Calculated properties

Compound & System & Method & Remark & Result \\
\hline
O-vacancy defect near the interface between GeO$_2$ and Ge(001) & 2.1 Å into the amorphous GeO2 from interface 1, total charge 0, reaction: Ge-Ge + H2O → Ge-OH + H-Ge & r2SCAN+rVV10 + transition-state theory with a kT/h prefactor & one path at one site in one model; r2SCAN's zero-point terms may not suit the hybrids; not checked against measurements & lg(k$_f$/s⁻¹), ZPE-corrected, at 125 °C -6.1; lg(k$_f$/s⁻¹), ZPE-corrected, at 400 °C 1.9; log10 k$_r$ (s⁻¹, ZPE-corrected, T = 125 °C) 2.7; log10 k$_r$ (s⁻¹, ZPE-corrected, T = 400 °C) 7.1 \\
intact Si–O bond close to the interface of SiO$_2$ on Si$_{0.5}$Ge$_{0.5}$(001) strained to the Si lattice & 0.8 Å into the amorphous SiO2 from interface 1, total charge 0, reaction: Si-O + HF → Si-F + H-O & r2SCAN + transition-state theory with a kT/h prefactor & one path at one site in one model; an end point may not be fully relaxed; not checked against measurements & lg(k$_f$/s⁻¹), ZPE-corrected, at 125 °C -7.8; lg(k$_f$/s⁻¹), ZPE-corrected, at 400 °C 0.9; log10 k$_r$ (s⁻¹, ZPE-corrected, T = 125 °C) 9.0; log10 k$_r$ (s⁻¹, ZPE-corrected, T = 400 °C) 10.8 \\
O vacancy near the interface of a HfO$_2$ and SiO$_2$ bilayer on Si(110), HfO$_2$ outermost & 4.8 Å into the amorphous HfO2 from interface 2, the first interface of SiO2 with HfO2, total charge +1, reaction: H in the O vacancy → the vacancy + H on a nearby anion & HSE06 + transition-state theory with a kT/h prefactor & one path at one site in one model; not checked against measurements & lg(k$_f$/s⁻¹), ZPE-corrected, at 125 °C -22.2; lg(k$_f$/s⁻¹), ZPE-corrected, at 400 °C -7.6 \\
O vacancy near the SiO$_2$/Si(001) interface (model 3) & 0.9 Å into the Si from interface 1, total charge 0, reaction: among the atoms of Si-Si + NH3, a step that breaks N-H and forms Si-H & HSE06 + transition-state theory with a kT/h prefactor & one path at one site in one model; a more direct path may be much lower; not checked against measurements & lg(k$_f$/s⁻¹), ZPE-corrected, at 125 °C 9.2; lg(k$_f$/s⁻¹), ZPE-corrected, at 400 °C 10.9; log10 k$_r$ (s⁻¹, ZPE-corrected, T = 125 °C) 3.5; log10 k$_r$ (s⁻¹, ZPE-corrected, T = 400 °C) 7.6 \\
regular Si-Si bond site in the near-interface region of SiO$_2$ on (001)-oriented Si$_{0.75}$Ge$_{0.25}$ pseudomorphically strained to Si & 1.5 Å into the Si0.75Ge0.25 from interface 1, total charge 0, reaction: Si-Si + H2 → Si-H + H-Si & HSE06 + transition-state theory with a kT/h prefactor & one path at one site in one model; not checked against measurements & lg(k$_f$/s⁻¹), ZPE-corrected, at 125 °C 0.0; lg(k$_f$/s⁻¹), ZPE-corrected, at 400 °C 5.5; log10 k$_r$ (s⁻¹, ZPE-corrected, T = 125 °C) -3.1; log10 k$_r$ (s⁻¹, ZPE-corrected, T = 400 °C) 3.7 \\
silicon dangling bond back-bonded to three carbon atoms near the interface of SiO$_2$ with the (1$\bar{1}$00) face of 4H-SiC & 0.2 Å into the 4H-SiC from interface 1, total charge 0, reaction: Si• + HF → Si-F + H & HSE06 + transition-state theory with a kT/h prefactor & one path at one site in one model; the released atom ends up bonded, not free; a higher saddle may be missing; not checked against measurements & lg(k$_f$/s⁻¹), ZPE-corrected, at 125 °C 2.0; lg(k$_f$/s⁻¹), ZPE-corrected, at 400 °C 6.7 \\